| compound | system | functional | remark | transition-state level, with the zero of energy at the separated reactants [eV] | activation barrier from the adsorbed state [eV] |
|---|---|---|---|---|---|
| amorphous SiO2 with 4.1 OH/nm² | reaction O-H* + Hf(NMe2)4 → O-Hf(NMe2)3* + HNMe2 (Hf(NMe2)4 = tetrakis(dimethylamido)hafnium) at a full inhibitor layer of butyl(dimethylamino)dimethylsilane (bound by SiMe2(nBu)(NMe2) + H* → SiC6H15* + C2H7N; 2.1 per nm²), 1.45 nm² supercell | rev-vdW-DF2//r2SCAN+rVV10 | not checked against measurements; from a constrained structure, not a true saddle; one patch of a glass that a learned potential made; the slab has a lower form; the true top may be higher | 0.43 | 1.23 |